First-principles data

PBE0-D3(BJ)//ωB97X-D3(BJ) gives the gas-phase dissociative electron attachment e⁻ + MoPhF5 → MoPhF4 + F⁻ (remark: not checked against measurements) a thermochemical threshold at 0 K of -0.30 eV. B2GP-PLYP-D3(BJ)//ωB97X-D3(BJ) gives the gas-phase dissociative electron attachment e⁻ + Ru(acac)2(CO) → Ru(acac)(CO) + acac⁻ (acac: acetylacetonato) (remark: not checked against measurements) a thermochemical threshold at 0 K of 1.17 eV. r2SCAN-D4//ωB97X-D3(BJ) gives the gas-phase dissociative ionization e⁻ + SiH3(nBu) → SiH3⁺ + nBu + 2 e⁻ (remark: not checked against measurements) a thermochemical threshold at 0 K of 11.61 eV. CCSD(T)//ωB97X-D3(BJ) gives dissociative electron capture by gaseous WH2 to give WH + H⁻ (remark: not checked against measurements) a thermochemical threshold at 0 K of 2.09 eV. r2SCAN-D4//ωB97X-D3(BJ) predicts that the gas-phase dissociative ionization e⁻ + Hf(SiMe3)(OMe)3 → Hf(SiMe3)(OMe)2 + OCH3⁺ (rearranged) + 2 e⁻ (remark: not checked against measurements) has a thermochemical threshold at 0 K of 12.73 eV. CCSD(T)//ωB97X-D3(BJ) predicts that the gas-phase dissociative ionization e⁻ + HfH3Cl → HfH2Cl⁺ + H + 2 e⁻ (remark: not checked against measurements) has a thermochemical threshold at 0 K of 10.76 eV. PBE0-D3(BJ)//ωB97X-D3(BJ) gives the gas-phase dissociative electron attachment e⁻ + HfCp(OMe)3 → HfCp(OMe)2 + OCH3⁻ (remark: not checked against measurements) a thermochemical threshold at 0 K of 3.27 eV. r2SCAN-D4//ωB97X-D3(BJ) gives the gas-phase dissociative ionization e⁻ + Si(SiH3)Cl → SiCl + SiH3⁺ + 2 e⁻ (remark: not checked against measurements) a thermochemical threshold at 0 K of 10.59 eV. r2SCAN-D4//ωB97X-D3(BJ) gives the gas-phase dissociative ionization e⁻ + GePhCl3 → GePhCl2⁺ + Cl + 2 e⁻ (remark: not checked against measurements) a thermochemical threshold at 0 K of 11.13 eV. B2GP-PLYP-D3(BJ)//ωB97X-D3(BJ) gives the gas-phase ion-pair formation e⁻ + ZnCl(NEtMe) → Zn(NEtMe)⁺ + Cl⁻ + e⁻ (remark: not checked against measurements) a thermochemical threshold at 0 K of 8.23 eV. r2SCAN-D4//ωB97X-D3(BJ) gives the gas-phase dissociative electron attachment e⁻ + SiH2(NCMe) → SiH(NCMe) + H⁻ (NCMe: acetonitrile) (remark: not checked against measurements) a thermochemical threshold at 0 K of 2.23 eV. CCSD(T)//ωB97X-D3(BJ) predicts that the gas-phase dissociative electron attachment e⁻ + SiH2(OMe) → SiH(OMe) + H⁻ (remark: not checked against measurements) has a thermochemical threshold at 0 K of 1.56 eV. r2SCAN-D4//ωB97X-D3(BJ) predicts that the gas-phase ion-pair formation e⁻ + SiMe2I2 → SiMeI2⁺ + CH3⁻ + e⁻ (remark: not checked against measurements) has a thermochemical threshold at 0 K of 10.60 eV. CCSD(T)//ωB97X-D3(BJ) predicts that the gas-phase ion-pair formation e⁻ + GeMe2(SiH3) → GeMe(SiH3)⁺ + CH3⁻ + e⁻ (remark: not checked against measurements) has a thermochemical threshold at 0 K of 9.98 eV. B2GP-PLYP-D3(BJ)//ωB97X-D3(BJ) predicts that the gas-phase DI channel e⁻ + FeO2 → 2e⁻ + FeO⁺ + O (remark: not checked against measurements; a ground state's spin is unsure) has a thermochemical threshold at 0 K of 12.15 eV. ωB97M-V//ωB97X-D3(BJ) predicts that the gas-phase ion-pair formation e⁻ + WCl5(NEtMe) → WCl4(NEtMe)⁺ + Cl⁻ + e⁻ (remark: not checked against measurements) has a thermochemical threshold at 0 K of 6.29 eV. PBE0-D3(BJ)//ωB97X-D3(BJ) gives the gas-phase dissociative electron attachment e⁻ + BH2(NHMe) → BH(NHMe)⁻ + H (remark: not checked against measurements) a thermochemical threshold at 0 K of 4.49 eV. r2SCAN-D4//ωB97X-D3(BJ) predicts that the electron-induced dipolar dissociation of gaseous AuCl(NH3) into Cl⁻ and Au(NH3)⁺ (remark: not checked against measurements) has a thermochemical threshold at 0 K of 7.83 eV. ωB97M-V//ωB97X-D3(BJ) predicts that the gas-phase dissociative electron attachment e⁻ + InEt3 → InEt2 + C2H5⁻ (remark: not checked against measurements) has a thermochemical threshold at 0 K of 2.71 eV. CCSD(T)//ωB97X-D3(BJ) predicts that the gas-phase dissociative electron attachment e⁻ + CF3COOH → CF3CO2⁻ + H (parent molecule: trifluoroacetic acid) (remark: not checked against measurements) has a thermochemical threshold at 0 K of 0.39 eV. ωB97M-V//ωB97X-D3(BJ) gives WCl2⁻ formation by electron attachment to gas-phase WCl3 with loss of a neutral chlorine atom (remark: not checked against measurements; a ground state's spin is unsure) a thermochemical threshold at 0 K of 2.31 eV. PBE0-D3(BJ)//ωB97X-D3(BJ) gives the gas-phase electron-impact dissociative ionization NbF5(PH3) + e⁻ → F⁺ + NbF4(PH3) + 2e⁻ (remark: not checked against measurements) a thermochemical threshold at 0 K of 22.60 eV. PBE0-D3(BJ)//ωB97X-D3(BJ) predicts that the electron-induced dipolar dissociation of gaseous SiF(OH)2 into F⁻ and Si(OH)2⁺ (remark: not checked against measurements) has a thermochemical threshold at 0 K of 10.29 eV. PBE0-D3(BJ)//ωB97X-D3(BJ) predicts that SnCl3⁻ formation by electron attachment to gas-phase SnCl3I with loss of a neutral iodine atom (remark: not checked against measurements) has a thermochemical threshold at 0 K of -1.58 eV.